First-principles data

compound & space group & theory & remark & reflectance R at λ = 589 nm [%] & n(589 nm) & extinction coefficient at 589 nm & n(193 nm) & extinction coefficient at 193 nm & experiment \\
\hline
ordered In₀.₅Al₁.₅NAs & Cmm2, orthorhombic & DFT (r2SCAN) & doubtful: it relaxed to a cell whose proportions differ from the given one's by over 8% & 20.87 & 2.626 & 0.355 & 2.221 & 2.206 & - \\
PbS & Amm2, orthorhombic & rev-vdW-DF2 & - & 46.47 & 4.967 & 1.230 & 0.900 & 1.875 & PbS (Fm-3m): refractive index = 4.3 (at 632 nm, 298 K) \\